DFT results

At the r²SCAN+SOC level, the neutral Th vacancy in Cu2H2Th (space group P6/mmm) (30-atom supercell, referenced to the pure elements) (remark: doubtful: it includes the strain energy of another functional's geometry) shows a formation energy E_f of 4.5 eV. At the DFT-LDA level, a Bi substitutional on Cd in CdAl2S4 (cadmium thioaluminate) (space group I4_1/amd) (1 in every 4 substituted) shows a lattice parameter a of 7.237 Å, a cell parameter along the c axis of 10.31 Å, an average distance from the dopant site to its 4 nearest neighbors of 2.616 Å and a volume change per atom of 3.069 %.